DFT results

Formula & Space group & System & experiment & Functional & Remark & Result \\
\hline
Li6PAs & P-6m2 & +3% biaxial strain in the (10-10) plane & - & SCAN & - & electron effective mass 0.32 m_e \\
K3NaTe2O6 & P-3 & -3.6% biaxial strain in the (0001) plane & - & r²SCAN+D4 & - & hole mass (harmonic mean over directions) 2.266 m_e; energy relative to the unstrained cell 15.66 meV/atom; mean in-plane stress, positive in tension -3.798 GPa \\
DyAlO3 & R-3c, no. 167 & - & DyAlO3 (orthorhombic perovskite, Pnma): ordered moment = 9.2 μB (for Dy) & DFT-PBE & - & largest spin moment on one atom 4.825 μB \\
Zn5Hg2SeTe6 & Imm2, no. 44 & - & - & DFT-r2SCAN & - & density 6.343 g/cm³; mean distance to the nearest neighbour 2.623 Å; lattice constant a 4.358 Å; lattice constant b 30.63 Å; lattice constant c 6.168 Å; mean distance from the Zn site to its 4 nearest neighbours 2.624 Å \\
LiNbV2O8 & Pmmn, no. 59 & - & - & PBE+U & - & magnetic moment 0.00 μB/atom \\
CrB4 & Immm, no. 71 & - & - & DFT-PBEsol & - & formation energy -0.35 eV/atom \\
ZrTaC2 & R-3m & +2.4% uniaxial strain along [0001] & - & rev-vdW-DF2 & - & density of states within about 0.2 eV of the Fermi level 0.284 states/eV per atom; mean Fermi velocity 7.342 10⁵ m/s; energy relative to the unstrained cell 9.260 meV/atom; uniaxial stress, positive in tension 10.47 GPa \\
MoIr & R-3m, no. 166 & (0001) in-plane biaxial strain of +4.5% & - & DFT-PBEsol & - & density of states within about 0.2 eV of the Fermi level 0.883 states/eV per atom; mean Fermi velocity 5.869 10⁵ m/s; energy relative to the unstrained cell 110.7 meV/atom; mean in-plane stress, positive in tension 25.04 GPa \\
AsSb & P4/mmm, no. 123 & - & - & PET-OMat-S (machine-learned potential) & without LO-TO splitting & highest zone-center phonon 75 cm-1 \\
Sr2MnFeO6 & P4/mmm, no. 123 & +2.25% shear, axes [110] and [001] & - & HSEsol & - & magnetic moment 0.70 μB/atom \\
HfTaCN & P3m1 & P3m1 order with 62% unlike pairs & - & DFT-PBEsol & - & volume 11.5 Å³/atom \\
AlScHf2O7 & C2, no. 5 & - & - & MACE-MPA-0+D3(BJ) (machine-learned potential) & - & lowest optical phonon at the zone centre (negative if imaginary) 114.4 cm⁻¹ \\
ordered Ga0.25Al0.75N & Cm, no. 8 & (001) in-plane biaxial strain of -2.25% & - & DFT-PBEsol & - & lattice constant a 11.19 Å; lattice constant b 3.060 Å; lattice constant c 5.453 Å; density 4.135 g/cm³; mean distance to the nearest neighbour 1.878 Å; shortest distance from N to its first shell of neighbours 1.866 Å \\
Ga6Al2TeSe7 & P3m1, no. 156 & - & - & PBEsol+D3(BJ) & - & hole mass (harmonic mean over directions) 0.265 m_e \\
Al4SnO8 & C2/m, no. 12 & - & - & rigid-ion Morse (force field) & - & volume 10.2 Å³/atom \\
NbReS4 & - & atomically thin sheet & - & RPBE & - & calculated band gap 1.19 eV \\